First-principles data

According to RPBE//rev-vdW-DF2, W(OH)Cl₄* dissociation into WCl₄* and OH* on W(110) (remark: this method puts whole depositions too far uphill) has a ΔE_rxn (species adsorbed separately) of -0.32 eV.
At the optB88-vdW//rev-vdW-DF2 level, the reaction HCl* → Cl* + H* on Mo/Si-terminated tetragonal MoSi2(110) (remark: not checked against measurements) shows a ΔE_rxn (species adsorbed separately) of -1.23 eV.
According to optB88-vdW//r2SCAN+rVV10, the reaction Mo(C6H6)2 → Mo(C6H6)* + C6H6 at a full inhibitor layer of (dimethylamino)trimethylsilane (bound by SiMe3(NMe2) + H* → SiC3H9* + C2H7N; 2.7 per nm²), less one molecule per cell, on amorphous Al2O3 with 7.2 OH per nm² (1.11 nm² cell) (remark: not checked against measurements; a structure isn't fully relaxed; one patch of a glass that a learned potential made; the slab has a lower form) has an overall reaction energy, separated reactants to separated products of 1.14 eV.
According to rev-vdW-DF2, Ru(PF₂)₂(PF₃)* dissociation into Ru(PF₂)₂* and PF₃* on Ru(0001) (remark: this method puts whole depositions too far uphill; a ligand is bound by another atom than usual) has a ΔE_rxn (species adsorbed separately) of 0.10 eV.
According to r2SCAN+rVV10//rev-vdW-DF2, cleavage of hydrogen from surface-bound CH₃N, with CH₂N and H both staying adsorbed, on tetragonal WSi₂(112) terminated by silicon (remark: not checked against measurements) has a ΔE_rxn (species adsorbed separately) of -0.06 eV.
At the rev-vdW-DF2 level, the reaction Mo((CH3)3CNH)N* + H* → MoN* + (CH3)3CNH2* on Mo/N-terminated β-Mo2N(001) (remark: this method puts whole depositions too far uphill) shows a ΔE_rxn (species adsorbed separately) of 0.85 eV.
At the optB88-vdW//rev-vdW-DF2 level, the dissociation of adsorbed TiBr₄ into adsorbed TiBr₃ and adsorbed Br on the Si-terminated (021) surface of C49-TiSi₂ (indexed with a < c < b) (remark: this method puts whole depositions too far uphill; the surface itself rearranges) shows a ΔE_rxn (species adsorbed separately) of -1.42 eV.
According to r2SCAN on r2SCAN+rVV10 geometries, the reaction Si-C + NH3 → Si-NH2 + H-C of one molecule with one Si-C bond in hydrogen-free a-SiOC containing 9 at.% carbon (Si₄₂C₁₀O₆₄ cell) (scission of one typical 1.97 Å bond, first shell of attacked Si: 3 O + 1 C, of departing C: 4 Si, Si–C–Si angles involving this bond 100°, 110° and 111°) (remark: the same calculation in r2SCAN+rVV10 missed its lab check on reaction energies; the glass is a bond-switching model; other bonds change too) has an energy of reaction from the separated gas molecule and glass, negative when energetically favored of 0.53 eV.